First-principles data

formula; space group; theory; calculated largest gap near EF [eV]; calculated occupied-unoccupied gap [eV]
cesium beryllium bromide (CsBeBr3); #160; SOGGA11; 5.102; 5.102
hafnium zirconium titanium oxide (HfZr2TiO8); #12; HSE; 4.154; 4.154